Calculated properties

r2SCAN run on Be₂Zn₂TeSe₃ (space group #6) finished: mean interatomic distance between tellurium and its 4 nearest neighbouring atoms = 2.493 Å, mean interatomic distance between selenium and its 4 nearest neighbouring atoms = 2.373 Å
PBEsol+D3(BJ) run on H₃S₂ (space group #1) finished: calculated direct band gap = 3.209 eV
HSE06 run on BeZn2STe2 (space group P63mc), +3% biaxial strain in the (11-20) plane finished: V/N = 24.7 Å^3/atom
SevenNet-0 (machine-learned potential) run on Sr₂CaRuSe₆ (space group #87) finished: ΔE_f = -1.18 eV atom⁻¹
HSE06 run on Sr₂CdO₃ (space group #71) finished: lattice parameter a = 3.539 Å, unit-cell parameter b = 5.063 Å, c-axis length = 10.54 Å, ρ_calc = 5.902 g/cm^3, average nearest-neighbor distance = 2.447 Å
r2SCAN run on HfTiRuN₃ (space group #107), using the HfTiNbN₃ cell parameters finished: (ρλ)_c = 65.01 10⁻¹⁶ Ω m²
r2SCAN run on In₄P₂AsSb (space group #160) finished: lattice parameter a = 4.323 Å, c-axis length = 42.53 Å, ρ_calc = 5.196 g/cm^3, average nearest-neighbor distance = 2.607 Å
rev-vdW-DF2 run on MgPt₂ (space group #189) finished: mean density of states in a window of roughly ±0.2 eV centred on E_F = 0.454 states/eV per atom
r2SCAN run on Hf₂Ti₃Pt (space group #166) finished: mean density of states in a window of roughly ±0.2 eV centred on E_F = 1.235 states/eV per atom
PBEsol run on SrCd2C3N6 (space group C2/m) (remark: doubtful) finished: electron effective mass m* = 0.71 mₑ
r2SCAN run on CrB-type NbB (space group Cmcm), +4.5% biaxial strain in the (010) plane, other dimensions held finished: average nearest-neighbor distance = 2.220 Å, minimum first-shell coordination distance d_min of Nb = 2.482 Å, d_max from Nb to its first coordination shell = 2.586 Å
SCAN run on Y₂Hf₂GeSi (space group #99) finished: ΔE_f = -0.71 eV atom⁻¹
PET-OMAD-S (machine-learned potential) run on MgHg₃Te₄ (space group #160) finished: V/N = 34.3 Å^3/atom
r2SCAN+SOC run on InGaAsSb (space group P4mm), -0.75% biaxial strain in the (001) plane finished: mean density of states in a window of roughly ±0.2 eV centred on E_F = 0.339 states/eV per atom, average Fermi velocity = 8.431 10⁵ m/s, strain energy = 1.069 meV per atom, average in-plane stress (tensile positive) = -0.805 GPa
LDA run on Ba4Tl3InBi3As (space group Cm) (remark: doubtful: it includes the strain energy of another functional's geometry) finished: ΔE_mix vs. Cm Ba₄Tl₃InAs₄ and Cm Ba₄Tl₃InBi₄ = 9.157 meV per atom
r2SCAN+rVV10 run on Mg4MnSe2Te3 (space group Imm2) (remark: not the ground state) finished: maximum local spin moment = 4.548 μ_B
LDA run on Cu₂CdTiS₄ (space group #121) finished: electron effective mass m* = 0.81 mₑ
HSE06 run on Ca₃GeF₂ (space group #63) finished: electron effective mass m* = 0.18 mₑ
SevenNet-0 (machine-learned potential) run on Ca2Rh (space group I4/mmm) (remark: doubtful: it relaxed to a cell whose proportions differ from the given one's by over 8%) finished: B_0 = 39 GPa
HSE06 run on BaSrLa4Zn2O10 (space group I422) finished: calculated band gap = 4.74 eV
HSE06 run on Cu6In2N (space group Fm-3m) finished: ΔE_f = 0.23 eV atom⁻¹
r2SCAN run on Mo₆RuCo (space group #200) finished: net magnetization = 0.38 Bohr magnetons per atom
PBEsol run on Mo5RhAl2 (space group P-4m2) finished: electron-phonon resistivity at 300 K = 40.8 micro-ohm cm
r2SCAN run on Cu3PS4 (space group I-42m) finished: lattice parameter a = 5.188 Å, c-axis length = 10.20 Å, ρ_calc = 4.231 g/cm^3, average nearest-neighbor distance = 2.166 Å